Computed values

Compound  Space group  Method  Result
boron subphosphide  R$\bar{3}$m  rev-vdW-DF2  minimum B-B distance 1.733 Å; minimum B-P distance 1.913 Å; minimum P-P distance 2.252 Å
rhombohedral B4C  R-3m  rev-vdW-DF2  minimum B-B distance 1.712 Å; minimum B-C distance 1.659 Å; minimum C-C distance 1.331 Å
(21$\bar{3}$3) twin boundary in TiB$_2$ with the AlB$_2$ structure  -  r²SCAN  shortest B-B distance 1.68 Å; shortest B-Ti distance 2.22 Å; shortest Ti-Ti distance 2.80 Å